{"formula": "AlGaP2", "sg": "P-4m2, no. 115", "xc": "DFT (LDA)", "energy of mixing from GaP and AlP in the F-43m structure [meV/atom]": 2.741}